Compound  Symmetry  Theory  Result  measured
ordered LuAs0.25P0.75  R-3m  HSE06  calculated energy gap 0.00 eV  -
Li2NpTe2  I4/mmm  PBE  site magnetic moment (max.) 4.32 μ_B; magnetization 0.49 T; absolute DOS spin polarization at E$_F$ 97 %; E(lowest non-FM order) − E(FM) 2 meV per magnetic atom  -
BaPtTe$_2$  Cmcm  r²SCAN+rVV10  mean atomic volume 33.3 Å³/atom  -
LiIO$_3$  R$\bar{3}$  r²SCAN+rVV10  ΔE$_f$ -0.96 eV per atom  LiIO3 (P63): formation enthalpy = -122.35 kcal/mol (298 K)
Sr$_4$SnI$_4$  C2/m  r²SCAN  ΔE$_f$ -1.57 eV per atom  -
Li$_2$SiS$_3$  Cmc2$_1$  r²SCAN+rVV10  elastic shear modulus 19 GPa; Young's modulus 49 GPa  -
wolframite-type MnMoO$_4$  -  HSE06  net spin moment 0.00 μB/atom  -
FeWO4  P2/c  PBE  net spin moment 0.67 μB/atom  -